Simulation summary

formula & symmetry & system & theory & remark & result \\
\hline
CuIn2PS2 & I-4m2 & substitutional nickel on the copper site & r2SCAN with HSE06 band edges & - & number of singly occupied orbitals in the +1 charge state 2; number of singly occupied orbitals in the 0 charge state 1 \\
HgInPSe(11-20) slab & R3m & terminated by HgInPSe over HgInPSe, from the bulk band edges & HSE06 & - & E_vac − E_VBM 5.62 eV \\
ZnTi(BO3)2 & P21/c & zinc antisite on the titanium site & r2SCAN with HSE06 band edges & further charges may be stable & (-1/-2) charge transition level above the VBM 1.70 eV; (-1/-2) charge transition level below the CBM 2.68 eV \\
MnAl12 & Im-3 & (100) surface, ending in 4 Al over MnAl4 & r²SCAN & - & WF 4.02 eV \\
LiCaTmF6 & P42nm & - & r2SCAN with HSE06 band edges & only lower bounds & depth of the n-type pinning level below E_C 1.48 eV \\
Ag2Mo2O7 & P-1 & substitutional chlorine on the oxygen site, site 2i at 0.17 0.05 0.67 & r2SCAN with HSE06 band edges & - & number of singly occupied orbitals in the +1 charge state 0.00; number of singly occupied orbitals in the 0 charge state 1 \\
BaSi(PO4)2 & C2/m & - & r²SCAN & - & formation enthalpy -2.83 eV/atom \\
monoclinic HfO2 & - & aluminum–niobium complex (Al_Hf–Nb_Hf) & HSE06 & - & binding energy E_b (energy cost of separating the pair) for Fermi energy at mid-gap 0.43 eV; binding energy E_b (energy cost of separating the pair) for Fermi energy at the conduction band edge -0.11 eV; binding energy E_b (energy cost of separating the pair) for neutral defects 3.34 eV \\
Ga2VO4(011) slab & Imma & terminated by a half-occupied layer of Ga over Ga and O & r²SCAN & - & displacement of surface gallium atoms away from the middle of the slab 0.30 Å \\
Cu2HgSiS4 & Pmn21 & copper antisite on the silicon site & r2SCAN with HSE06 band edges & further charges may be stable & number of singly occupied orbitals in the 0 charge state 1; number of singly occupied orbitals in the -1 charge state 2; number of singly occupied orbitals in the -2 charge state 1 \\
MgV2Br6 & C2/m & - & HSE06 & - & calculated E_g (1L) 4.24 eV \\
NbS(0001) slab & P-6m2 & terminated by a half-occupied layer of S over Nb & r²SCAN & - & displacement of surface sulfur atoms away from the middle of the slab -0.14 Å \\
ordered Ge0.3125Si0.6875(010) slab & P1 & terminated by Si over Ge, Si, Si and Ge, from the bulk band edges & r²SCAN & - & E_vac − E_CBM 3.87 eV \\
La3SbS6 & Cmc21 & Sb on S's site, site 8b at 0.16 0.24 0.78 & DD-RSH-CAM & further charges may be stable & (+3/+1) charge transition level above the VBM 0.65 eV; (+3/+1) charge transition level below the CBM 1.53 eV; (+1/-1) charge transition level above the VBM 1.27 eV; (+1/-1) charge transition level below the CBM 0.92 eV \\
Hf5B6(021) slab & Cmmm & terminated by Hf over B & r²SCAN & - & WF 3.82 eV \\
C26H36Cd2N2S6 & P-1 & (-111) surface, ending in H (out of HS) over H, C (out of CH), half a plane of H, H (out of CH), H2S, C, S (out of HS) and CdNH2 & r2SCAN+rVV10 & - & displacement of surface hydrogen atoms away from the middle of the slab -0.74 Å \\
Nd(ClO4)3(11-20) slab & P63/m & terminated by O over 2 O, a half-occupied layer of Cl2O2, 2 O, Cl, 2 O and Cl, from the bulk band edges & r²SCAN & 4f levels left out & E_vac − E_CBM 3.54 eV \\
wurtzite InSb & - & antimony antisite on the indium site & HSE06 & further charges may be stable & (+2/+1) charge transition level above the VBM 0.22 eV; (+2/+1) charge transition level below the CBM 0.15 eV \\
ordered AgGa0.5Al0.5O2 & P-3m1 & silver vacancy & r2SCAN with HSE06 band edges & - & number of singly occupied orbitals in the 0 charge state 1; number of singly occupied orbitals in the -1 charge state 0.00 \\
CsTbZnSe3 & Cmcm & interstitial H & r2SCAN+rVV10 with HSE06 band edges & 4f levels left out & (+1/-1) charge transition level above the VBM 1.70 eV; (+1/-1) charge transition level below the CBM 1.29 eV \\
RbHg2(011) slab & Imma & terminated by Rb over Hg & r²SCAN & - & WF 2.23 eV \\
CuAlBr4 & P-42c & hydrogen at an interstitial site & r2SCAN+rVV10 with HSE06 band edges & - & zero-phonon line for electron capture in charge state 0 2.10 eV; Franck–Condon shift for electron capture at charge 0 0.65 eV; mean energy of the phonons coupled to electron capture by a center of charge 0 81 meV; classical barrier for electron capture by multiphonon emission at a center of charge 0 0.81 eV; peak emission energy E_em for electron capture at charge 0 (if radiative) 1.45 eV; photoluminescence linewidth at 300 K for recombination of a conduction-band electron with the defect in charge state 0 0.56 eV \\
Ti2Pt2GaBi & I-42d & (101) surface, ending in TiBi over Pt, from the bulk band edges & r²SCAN & - & E_vac − E_CBM 3.52 eV \\
ordered CuIn0.5Ga0.5TeSe(110) slab & C2 & terminated by Te over In, from the bulk band edges & r2SCAN+rVV10 & - & E_vac − E_VBM 4.80 eV \\